formula; space group; method; heat of formation [eV per atom]; observed
DyCuS2; R-3m; r2SCAN; -1.52; -
strontianite (SrCO₃); Pnma, no. 62; r2SCAN; -2.46; formation enthalpy = -1218 kJ/mol, or -2.525 eV/atom (strontianite, 298 K)
yavapaiite-type BaTi(PO₄)₂; -; r2SCAN; -2.97; -
YScS₃; R3c, no. 161; r2SCAN+rVV10; -2.28; -
Cs₂Se₂O₅; C2/c, no. 15; r2SCAN+rVV10; -1.37; -
AsOI; P21; r2SCAN+D4; -0.78; -
YbRu₂P₂; I4/mmm, no. 139; r2SCAN; -1.09; -
Sr(ClO₄)₂; P4/nnc, no. 126; r2SCAN+rVV10; -0.76; Sr(ClO4)2 (phase not stated): formation enthalpy = -762.79 kJ/mol (298 K)
Na2MgGeO4; Pc; r2SCAN; -2.21; -
ZrF4; P21/c; r2SCAN; -4.04; ZrF4 (monoclinic, C2/c): formation enthalpy = -1911.3 kJ/mol (298 K)
Be₄IBrF₆; C2, no. 5; r2SCAN; -2.83; -
LaCu₃Al₂; Cmmm, no. 65; r2SCAN; -0.40; -